Computed values

formula & space group & system & functional & remark & result \\
\hline
In2K2IBr5 & P1, No. 1 & - & HSE06 & - & mixing energy relative to KInI3 and KInBr3 in the R3 structure 4.842 meV per atom \\
Ga2AuAg7Sb & Cm, No. 8 & - & r2SCAN & - & DOS within ~0.4 eV of EF 0.294 states/eV per atom; Γ-point frequency of the computational cell's topmost phonon branch 148.5 cm-1 \\
Mo3TiS7Se & Pm, No. 6 & neutral S on the Mo site (next to 5 S and 1 Se), calculated in a cell of 24 atoms & mBEEF & - & DOS within ~0.4 eV of EF 0.375 states/eV per atom \\
SrAu2ZnSn & I-4m2 & (100) surface, 11.0 Å film & PET-OMAD-S (machine-learned potential) & - & specific surface energy 0.77 J/m² \\
Pd2Ca5 & C2/c, No. 15 & (001) facet, 11.3-Å-thick slab & PET-OMAD-S (machine-learned potential) & - & specific surface energy 0.70 J/m² \\
ZrScMg & P4/nmm, No. 129 & - & PBEsol & - & C33 83.91 GPa; C44 49.69 GPa; polycrystalline Poisson's ratio ν (Hill average) 0.270; longitudinal wave speed cL in a polycrystal 5.102 km/s; polycrystalline transverse sound velocity 2.862 km/s; Debye temperature from elastic wave velocities 335.6 K \\
CuRuO4 & - & (010)-cut slab, thickness ≈ 9 Å, indexed as {100} in the underlying tetragonal cell, Se substituted for the outermost O & HSE06 & - & computed bandgap energy 0.00 eV \\
CaLa4Se5 & I4/m & Cl substituting for Se (next to 1 Ca and 5 La), 1 in 15 & HSE06 & - & DOS within ~0.4 eV of EF 0.414 states/eV per atom \\
GaTa3N & Cmcm, No. 63 & - & PBEsol & - & B0 245 GPa \\
PuI3 & Cmcm & sheet, 1 layer & rVV10 & doubtful & DOS within ~0.2 eV of EF 1.357 states/eV per atom; DOS spin polarization near EF 100 % \\
Cd3Zn2S5 & C2 & (100) surface, 13.4 Å film & HSE06 & - & average nearest-neighbor distance 2.343 Å; slab thickness d between the centres of the outermost atoms 13.52 Å; minimum interatomic distance 2.132 Å \\
BiSc2LaO6 & Pmm2, No. 25 & neutral F interstitial, calculated in a cell of 30 atoms & HSE06 & - & maximum host-atom displacement 0.857 Å \\
V3C & Pnma, No. 62 & (010) facet, 6.5-Å-thick slab & r²SCAN+rVV10 & - & DOS within ~0.2 eV of EF 0.753 states/eV per atom \\
Zn2Pt3V & P4/mmm, No. 123 & - & r2SCAN & - & heat of formation -0.62 eV per atom \\
AlV2N & R-3m, No. 166 & (11-20) facet, 7.1-Å-thick slab & PBEsol & - & DOS within ~0.2 eV of EF 0.914 states/eV per atom \\
ZnO2 & Pa-3 & (001) surface, 4.9 Å film & HSE12 & - & ionisation energy 6.60 eV \\
copper(I) tetracyanoborate & P-43m, No. 215 & substitutional Cl on the N site, site fraction 1/16 & LDA & doubtful: the run may have ended in a false, metastable or unconverged electronic or spin state & computed largest energy gap near the Fermi level 1.510 eV; computed E_gap (HOMO-LUMO) 0.054 eV \\
SnPd2Te3Se3 & Cm, No. 8 & neutral Pd-site vacancy (site 1 of 2), calculated in a cell of 27 atoms & HISS & - & DOS within ~0.4 eV of EF 0.346 states/eV per atom \\
ScHfP2 & R-3m & - & r2SCAN & - & unit-cell parameter a 3.715 Å; c-axis lattice parameter 18.31 Å; density 6.499 g/cm³; average nearest-neighbor distance 2.627 Å; minimum interatomic distance 2.623 Å \\
Ni2AuSn4 & R-3m & (10-11) surface, 3.6 Å film & PBEsol & - & specific surface energy 0.87 J/m² \\
NbHf3C2Si2 & P3m1, No. 156 & - & PET-OMat-S (machine-learned potential) & - & shear modulus (VRH average) 101.4 GPa; E_VRH 253.8 GPa; C11 269.1 GPa; C12 101.2 GPa; C13 121.0 GPa; C33 317.9 GPa \\
Al3GaP2As2 & Amm2, No. 38 & - & HSE06 & - & computed bandgap energy 1.90 eV \\
IrRu2O6 & P-3m1, No. 164 & (0001) facet, 8.2-Å-thick slab & r2SCAN & - & E_vac − EF 5.53 eV \\
BeB2C2 & Pmmn, No. 59 & - & r2SCAN & - & computed largest energy gap near the Fermi level 0.416 eV; computed E_gap (HOMO-LUMO) 0.416 eV \\